Computed values

PET-OMAD-S (machine-learned potential) run on InGeP (P3m1) finished: lowest optical phonon frequency at Γ (imaginary shown as negative) = 88.00 cm^-1
PET-OMAD-S (machine-learned potential) run on orthorhombic Rb2AgP (Cmcm) finished: lowest optical phonon frequency at Γ (imaginary shown as negative) = 57.64 cm^-1
MACE-MPA-0 (machine-learned potential) run on rhombohedral MnNi6 (R-3m) finished: lowest optical phonon frequency at Γ (imaginary shown as negative) = 62.68 cm^-1
PBEsol run on tetragonal MnAuAg (I4mm) finished: lowest optical phonon frequency at Γ (imaginary shown as negative) = 133.2 cm^-1
MACE-MPA-0 (machine-learned potential) run on orthorhombic ZrTiTa2Si4Ge4 (Pmm2) finished: lowest optical phonon frequency at Γ (imaginary shown as negative) = 89.24 cm^-1
PET-OMat-S (machine-learned potential) run on RbLiMoO4 (P63) finished: lowest optical phonon frequency at Γ (imaginary shown as negative) = 37.49 cm^-1
SevenNet-l3i5 (machine-learned potential) run on trigonal Ni2Pd4Cu3Al3 (P3m1) finished: lowest optical phonon frequency at Γ (imaginary shown as negative) = 28.46 cm^-1
PET-MAD-S 1.6 (machine-learned potential) run on monoclinic CaLaAgSe3 (P21/m) finished: lowest optical phonon frequency at Γ (imaginary shown as negative) = 42.44 cm^-1
BLYP run on AgBGe4N4 (P-43m) finished: lowest optical phonon frequency at Γ (imaginary shown as negative) = -52.64 cm^-1
PET-MAD-S 1.6 (machine-learned potential) run on RbAgC2N2 (R-3m) finished: lowest optical phonon frequency at Γ (imaginary shown as negative) = 39.92 cm^-1
PBEsol run on trigonal ordered Sn0.2Si0.8C (P3m1) finished: lowest optical phonon frequency at Γ (imaginary shown as negative) = 98.43 cm^-1
MACE-MPA-0 (machine-learned potential) run on LaYTa2O8 (I-4) finished: lowest optical phonon frequency at Γ (imaginary shown as negative) = 75.80 cm^-1
MACE-MPA-0 (machine-learned potential) run on monoclinic Sc4PAsBi2 (P2/m) finished: lowest optical phonon frequency at Γ (imaginary shown as negative) = 57.04 cm^-1
SevenNet-l3i5 (machine-learned potential) run on Zr4GaSnC2 (P-6m2) finished: lowest optical phonon frequency at Γ (imaginary shown as negative) = 59.23 cm^-1
SevenNet-l3i5 (machine-learned potential) run on SrCaInN (Cmcm) finished: lowest optical phonon frequency at Γ (imaginary shown as negative) = 25.43 cm^-1
PBEsol run on alpha-niobium(IV) oxide, at 1.5 GPa finished: lowest optical phonon frequency at Γ (imaginary shown as negative) = 66.59 cm^-1
SevenNet-0 (machine-learned potential) run on rhombohedral KLiNb2S6 (R3) finished: lowest optical phonon frequency at Γ (imaginary shown as negative) = 53.78 cm^-1
PET-OMat-S (machine-learned potential) run on orthorhombic Mo3V (Cmcm) finished: lowest optical phonon frequency at Γ (imaginary shown as negative) = 144.8 cm^-1
PET-OMat-S (machine-learned potential) run on tetragonal HfIr6Sn (P4/mmm) finished: lowest optical phonon frequency at Γ (imaginary shown as negative) = 80.34 cm^-1
PBEsol run on triclinic BaSbH (P1) finished: lowest optical phonon frequency at Γ (imaginary shown as negative) = 78.41 cm^-1
r2SCAN run on rhombohedral ordered Hg0.5Mg0.5Te (R3m) finished: lowest optical phonon frequency at Γ (imaginary shown as negative) = 27.93 cm^-1
PBEsol run on tetragonal Mo6SnPb (P4/mmm) finished: lowest optical phonon frequency at Γ (imaginary shown as negative) = -73.89 cm^-1
SevenNet-l3i5 (machine-learned potential) run on rhombohedral RbLi2BiCl6 (R-3) finished: lowest optical phonon frequency at Γ (imaginary shown as negative) = 44.78 cm^-1
MACE-MPA-0 (machine-learned potential) run on BaSn5 (P6/mmm) finished: lowest optical phonon frequency at Γ (imaginary shown as negative) = 38.46 cm^-1